{"compound": "low-density a-InGaZnO4 (ρ = 5.53 g/cm³)", "system": "In atom (bonded to 5 O; 3.30 Å from the defect) at an O vacancy with one H 2.2 Å away (charge -1; as H on metal; the missing O was bonded to 2 In and 1 Ga; the metals nearest to the vacant site are In at 1.4 Å, In at 1.9 Å, Ga at 2.9 Å, Zn at 3.0 Å and Ga at 3.1 Å)", "method": "HSE06 on r2SCAN geometries", "remark": "such values missed their lab check, which had only other elements; a learned potential made the glass; it may ionize in a larger cell; metals trap two of the electrons, and in HSE06 such forms are almost never as stable as charge +1; the sign means little, as η is near 1", "quadrupole coupling C_Q of ¹¹⁵In [MHz]": 111}
{"compound": "amorphous oxide of In and Zn in the atomic ratio 2:1", "system": "In atom (bonded to 5 O at 2.06 to 2.35 Å), pristine structure from quench run 5", "method": "HSE06 on r2SCAN geometries", "remark": "such values missed their lab check, which had only other elements; a learned potential made the glass", "quadrupole coupling C_Q of ¹¹⁵In [MHz]": -224}
{"compound": "amorphous In-Ga-Zn oxide (In:Ga:Zn = 3:2:1)", "system": "In atom (bonded to 5 O; 2.64 Å from the defect) at interstitial H (charge -1; as a hydroxyl; nearest metals In at 2.6 Å, Ga at 2.6 Å, In at 2.6 Å, In at 2.6 Å and Ga at 2.9 Å)", "method": "DFT (r2SCAN)", "remark": "such values missed their lab check, which had only other elements; a learned potential made the glass; it may ionize in a larger cell; metals trap two of the electrons, and in HSE06 such forms are almost never as stable as charge +1", "quadrupole coupling C_Q of ¹¹⁵In [MHz]": 174, "field-gradient asymmetry η": 0.32}
{"compound": "amorphous oxide of In and Zn in the atomic ratio 5:1", "system": "In atom (bonded to 4 O and 1 H; to 5 O without the defect; 1.99 Å from the defect) at an O vacancy with one H 3.7 Å away (charge -1; as H on metal; the missing O was bonded to 3 In; the metals nearest to the vacant site are In at 1.9 Å, In at 2.0 Å, In at 2.4 Å, In at 2.7 Å and Zn at 4.0 Å)", "method": "LAK on r2SCAN geometries", "remark": "such values missed their lab check, which had only other elements; a learned potential made the glass; the structure isn't a minimum in HSE06; it may ionize in a larger cell; metals trap two of the electrons, and in HSE06 such forms are almost never as stable as charge +1", "quadrupole coupling C_Q of ¹¹⁵In [MHz]": 188}